Compound & Symmetry & System & Method & Remark & Isotropic hyperfine coupling constant of ¹⁷⁷Hf [MHz] & ¹⁷⁷Hf anisotropic hyperfine parameter b (A∥ = a + 2b) [MHz] \\
\hline
monoclinic hafnium dioxide & P2$_1$/c & Si incorporated on the Hf sublattice adjacent to W incorporated on the Hf sublattice (Si$_{Hf}$–W$_{Hf}$), charge +1, spin 1/2, about C1 symmetry, nucleus: Hf with 7 O at 2.06 to 2.28 Å, 3.43 Å from the atom with the most spin & HSE & hardly checked against measurements for such a metal; the isotropic part lacks core polarization & 25.1 & 0.68 \\